When Cs<sub>2</sub>RbIn<sub>2</sub>AlSe<sub>6</sub> (C2) is calculated with r2SCAN+rVV10, the calculated minimum vertical gap between the valence and conduction bands is 2.20 eV.
When SnGeClF<sub>3</sub> (P2<sub>1</sub>3) is calculated with HSE06, the calculated minimum vertical gap between the valence and conduction bands is 4.81 eV and the calculated energy gap including spin-orbit interaction is 4.73 eV.
When Na<sub>2</sub>SiB<sub>3</sub> (R-3m) is calculated with HSE06, the calculated minimum vertical gap between the valence and conduction bands is 1.74 eV.
We ran HSE06 on Li2HgS2 (Pna21) and found that its calculated minimum vertical gap between the valence and conduction bands is 3.16 eV and its calculated energy gap including spin-orbit interaction is 3.10 eV.